{"compound": "In2Ir2Sr", "space_group": "Fmmm", "method": "rev-vdW-DF2", "density of states within about 0.4 eV of the Fermi level [states/eV per atom]": 0.527}
{"compound": "RbLaW2O8", "space_group": "C2/m", "system": "Cl substituting for O (site 4 of 5), 1 in 16", "method": "PBEsol", "net spin moment of the cell [μB]": 1}
{"compound": "InNbTaC(11-20)", "space_group": "P-6m2", "system": "4.7 Å film", "method": "r2SCAN", "surface energy [J/m²]": 2.26}
{"compound": "Ga3Al2N2P3", "space_group": "Cm", "system": "neutral Ga vacancy (site 2 of 3), 30-atom cell, from the pure elements", "method": "SevenNet-l3i5+D3(BJ) (machine-learned potential)", "formation energy [eV]": 2.38}
{"compound": "PdPtAs4", "space_group": "P21/c", "system": "(001) surface, 6.0 Å film", "method": "optB88-vdW", "ionization potential [eV]": 5.15}
{"compound": "FeCu2SiSe4", "space_group": "Fmm2", "system": "gallium substitutional on silicon (GaSi), 1 in 4", "method": "BEEF-vdW", "remark": "doubtful: it includes the strain energy of another functional's geometry", "substitution energy [eV]": -0.45}
{"compound": "NiPt2Fe(100)", "space_group": "I-4m2", "system": "3.7 Å film", "method": "PBEsol", "density of states within about 0.2 eV of the Fermi level [states/eV per atom]": 1.099, "largest spin moment on one atom [μB]": 3.204}
{"compound": "B8 aluminum arsenide", "system": "germanium substitutional on aluminum (GeAl), 1 in 24", "method": "r2SCAN+rVV10", "density of states within about 0.4 eV of the Fermi level [states/eV per atom]": 0.196}
{"compound": "AuLaGe", "space_group": "P-6m2", "system": "indium substitutional on germanium (InGe), 1 in 12", "method": "r2SCAN", "substitution energy [eV]": 0.65}
{"compound": "bandylite (H4CuBO4Cl)", "system": "germanium substitutional on boron (GeB), 1 in 4", "method": "B1WC", "calculated widest gap near the Fermi level [eV]": 1.909, "calculated gap between filled and empty levels [eV]": 0.000, "net spin moment of the cell [μB]": 3, "largest spin moment on one atom [μB]": 0.585}
{"compound": "Cu2CaSi", "space_group": "P63/mmc", "system": "zinc substitutional on copper (ZnCu), 1 in 16", "method": "PET-OMat-S (machine-learned potential)", "substitution energy [eV]": 0.23}
{"compound": "anticotunnite magnesium silicide", "system": "gallium substitutional on silicon (GaSi), 1 in 16", "method": "PBEsol", "substitution energy [eV]": 0.16}
{"compound": "Cs3Te2Se2", "space_group": "P-1", "method": "PBEsol", "volume [Å³ per atom]": 44.7}
{"compound": "Hf4ZnSnN2", "space_group": "P-6m2", "system": "S substituting for N, 1 in 8", "method": "BLYP", "density of states within about 0.4 eV of the Fermi level [states/eV per atom]": 0.385}
{"compound": "Co3IrRu(010)", "space_group": "Imm2", "system": "5.3 Å film", "method": "PBEsol", "mean distance to the nearest neighbour [Å]": 2.469, "distance between the film's outermost nuclei [Å]": 3.530, "shortest distance between two atoms [Å]": 2.442}
{"compound": "L21 AlCo2Hf", "system": "neutral hafnium monovacancy (VHf), 32-atom cell", "method": "r2SCAN+rVV10", "density of states within about 0.4 eV of the Fermi level [states/eV per atom]": 0.597, "spin polarisation near the Fermi level [%]": 7.66, "net spin moment of the cell [μB]": 9.919, "largest spin moment on one atom [μB]": 0.994}
{"compound": "SrAsH(110)", "space_group": "P21/m", "system": "12.6 Å film", "method": "HSE06", "ionization potential [eV]": 4.00}
{"compound": "Cu2AgRu", "system": "(11-20) slab, about 8 Å thick, with Pt for the outermost Ag", "method": "r2SCAN", "density of states within about 0.2 eV of the Fermi level [states/eV per atom]": 0.739}
{"compound": "PdTi", "space_group": "P4/mmm", "system": "copper substitutional on palladium (CuPd), 1 in 16", "method": "r2SCAN", "density of states within about 0.4 eV of the Fermi level [states/eV per atom]": 1.124}
{"compound": "In3As2Sb", "space_group": "P-3m1", "system": "neutral indium-on-arsenic antisite defect (InAs), 24-atom cell", "method": "PBEsol", "mean outward shift of the defect site's first shell of neighbours [Å]": 0.160, "largest shift of a host atom [Å]": 0.208}
{"compound": "delta-Ni2Al3", "system": "gallium substitutional on nickel (GaNi), 1 in 12", "method": "SevenNet-l3i5 (machine-learned potential)", "substitution energy [eV]": 1.66}
{"compound": "MoW2Ta(110)", "space_group": "Fm-3m", "system": "4.5 Å film", "method": "HSE06", "remark": "doubtful: it includes the strain energy of another functional's geometry", "surface energy [J/m²]": 3.30}
{"compound": "Ga7P3As3Sb", "space_group": "Cm", "system": "neutral antimony-on-arsenic antisite defect (SbAs) (site 3 of 3), 42-atom cell", "method": "HSE06", "calculated widest gap near the Fermi level [eV]": 0.611, "calculated gap between filled and empty levels [eV]": 0.611}
{"compound": "Ba8Pt2Pd3", "space_group": "C2/m", "system": "neutral Pd vacancy (site 1 of 2), 26-atom cell, from the pure elements", "method": "r2SCAN", "formation energy [eV]": 0.66}
{"compound": "Ge2Si5C(010)", "space_group": "Cm", "system": "9.2 Å film", "method": "r2SCAN", "ionization potential [eV]": 4.88}
{"compound": "H6Cu3NiO6Cl2", "space_group": "R-3m", "system": "neutral interstitial oxygen (O_i), 36-atom cell, from the pure elements", "method": "r2SCAN+rVV10", "remark": "doubtful: it includes the strain energy of another functional's geometry", "formation energy [eV]": 1.08}
{"compound": "NbHf3VC5", "system": "(010) slab, about 9 Å thick (on the ordered crystal's own axes)", "method": "WC", "density of states within about 0.2 eV of the Fermi level [states/eV per atom]": 0.232}
{"compound": "Hg3Cd4Te7", "space_group": "R3m", "system": "magnesium substitutional on cadmium (MgCd) (site 3 of 4), 1 in 12", "method": "r2SCAN+rVV10", "remark": "doubtful: it includes the strain energy of another functional's geometry", "substitution energy [eV]": -1.00}
{"compound": "InNbO4", "space_group": "P2/c", "system": "Zr substituting for In, 1 in 4", "method": "HSE06", "calculated widest gap near the Fermi level [eV]": 4.630, "calculated gap between filled and empty levels [eV]": 0.000}
{"compound": "ZrTiI4", "system": "V substituting for Zr in a sheet, 1 in 6", "method": "PBEsol", "electron affinity [eV]": 3.78}
{"compound": "Mo2SSe3", "system": "Cl substituting for Se (site 2 of 3) in a sheet, 1 in 18", "method": "r2SCAN", "remark": "doubtful", "work function [eV]": 4.30}
{"compound": "K2RbCl3", "space_group": "Immm", "method": "LDA", "remark": "doubtful: it includes the strain energy of another functional's geometry", "formation energy [eV per atom]": -2.11}